According to PET-OMAD-S (machine-learned potential), Ca$_{2}$ZnGa$_{3}$Al$_{4}$ (space group P$\bar{4}$m2) has a G$_{VRH}$ of 21.54 GPa, a modulus of elasticity (Hill average) of 57.54 GPa, a C$_{11}$ of 79.70 GPa, a C$_{12}$ of 48.61 GPa, a C$_{13}$ of 38.02 GPa and a C$_{33}$ of 120.7 GPa.
At the PET-OMat-S (machine-learned potential) level, MgTiZn6 (space group P4/mmm) shows a G$_{VRH}$ of 32.51 GPa, a modulus of elasticity (Hill average) of 85.23 GPa, a C$_{11}$ of 125.2 GPa, a C$_{12}$ of 34.75 GPa, a C$_{13}$ of 67.81 GPa and a C$_{33}$ of 85.41 GPa.
At the PET-MAD-S 1.6 (machine-learned potential) level, LaYCu$_{2}$In$_{6}$ (space group Amm2) shows a G$_{VRH}$ of 31.94 GPa, a modulus of elasticity (Hill average) of 83.74 GPa, a frequency of the highest optical mode at Γ in the computed cell of 248.3 cm^-1, a ΔH$_{mix}$ relative to LaCuIn$_{3}$ (I4mm) and YCuIn$_{3}$ (I4mm) of 2.553 meV/atom, a VRH Poisson's ratio of 0.311 and a speed of sound (longitudinal, polycrystalline) of 3.933 km/s.
According to PET-OMAD-S+D3(BJ) (machine-learned potential), Sc2In2AlN5 (space group R3m) has a G$_{VRH}$ of 117.8 GPa, a modulus of elasticity (Hill average) of 298.4 GPa, a C$_{11}$ of 387.1 GPa, a C$_{12}$ of 136.2 GPa, a C$_{13}$ of 115.0 GPa and a C$_{33}$ of 407.7 GPa.
According to BEEF-vdW, GeInSbSe (space group P3m1) has a G$_{VRH}$ of 11.39 GPa, a modulus of elasticity (Hill average) of 27.47 GPa, a C$_{11}$ of 64.98 GPa, a C$_{12}$ of 14.99 GPa and a C$_{13}$ of 8.73 GPa.
At the GGA-PBEsol level, VIrSn (space group F-43m) shows a G$_{VRH}$ of 53.66 GPa, a modulus of elasticity (Hill average) of 146.6 GPa, a C$_{11}$ of 254.8 GPa, a C$_{12}$ of 145.6 GPa and a C$_{44}$ of 53.02 GPa.
At the PET-MAD-S 1.6 (machine-learned potential) level, MgAg2HfTe4 (space group I-42m) shows a G$_{VRH}$ of 6.60 GPa, a modulus of elasticity (Hill average) of 18.81 GPa, a C$_{11}$ of 47.49 GPa, a C$_{12}$ of 40.33 GPa, a C$_{13}$ of 39.50 GPa and a C$_{33}$ of 45.71 GPa.
At the GGA-PBEsol level, Cd3Hg3S4Se2 (space group P3m1) shows a G$_{VRH}$ of 15.43 GPa, a modulus of elasticity (Hill average) of 42.46 GPa, a C$_{11}$ of 78.37 GPa, a C$_{12}$ of 49.33 GPa, a C$_{13}$ of 42.14 GPa and a C$_{33}$ of 89.07 GPa.
At the WC level, KSrBiI6 (space group P312) shows a G$_{VRH}$ of 2.80 GPa, a modulus of elasticity (Hill average) of 7.62 GPa, a C$_{11}$ of 17.23 GPa, a C$_{12}$ of 11.09 GPa and a C$_{13}$ of 6.05 GPa.
According to GFN1-xTB (tight binding), In$_{2}$Ga$_{2}$AlP$_{5}$ (space group R3m) has a G$_{VRH}$ of 32.70 GPa, a modulus of elasticity (Hill average) of 84.95 GPa, a C$_{11}$ of 117.2 GPa, a C$_{12}$ of 47.94 GPa, a C$_{13}$ of 42.24 GPa and a C$_{33}$ of 134.6 GPa.
At the GGA-PBEsol level, TiSi4C5 (space group I-4m2) shows a G$_{VRH}$ of 103.7 GPa, a modulus of elasticity (Hill average) of 266.7 GPa, a C$_{11}$ of 445.3 GPa, a C$_{12}$ of 38.50 GPa and a C$_{13}$ of 138.5 GPa.
At the PET-OMAD-S (machine-learned potential) level, W2Mo4RuIr (space group Pmmm) shows a G$_{VRH}$ of 101.6 GPa, a modulus of elasticity (Hill average) of 272.4 GPa, a VRH Poisson's ratio of 0.341, a speed of sound (longitudinal, polycrystalline) of 5.414 km/s, a transverse acoustic velocity v$_{T}$ in polycrystalline form of 2.661 km/s and a θ$_{D}$ from elastic constants of 359.8 K.